DFT results

1. Lu2CAt2 in No. 164, at T = 300 K: r2SCAN+rVV10 upper cut-off frequency enclosing 50% of the integrated spectral thermal conductivity κ(ω) 39 cm^-1, upper cut-off frequency enclosing 90% of the integrated spectral thermal conductivity κ(ω) 102 cm^-1
2. AsP5 in No. 8, at T = 600 K: r2SCAN+rVV10 upper cut-off frequency enclosing 50% of the integrated spectral thermal conductivity κ(ω) 77 cm^-1, upper cut-off frequency enclosing 90% of the integrated spectral thermal conductivity κ(ω) 180 cm^-1
3. sylvite (KCl), at T = 300 K: r2SCAN+rVV10 upper cut-off frequency enclosing 50% of the integrated spectral thermal conductivity κ(ω) 78 cm^-1, upper cut-off frequency enclosing 90% of the integrated spectral thermal conductivity κ(ω) 135 cm^-1
4. Ba2LaAlTe5 in No. 36, at T = 300 K: r2SCAN+rVV10 upper cut-off frequency enclosing 50% of the integrated spectral thermal conductivity κ(ω) 31 cm^-1, upper cut-off frequency enclosing 90% of the integrated spectral thermal conductivity κ(ω) 88 cm^-1